First-principles data

CrPt6Zn (P4/mmm) was studied in r2SCAN, where its mean Bader charge on chromium atoms equals 1.21 e, its mean Bader charge on platinum atoms equals -0.33 e and its mean Bader charge on zinc atoms equals 0.79 e.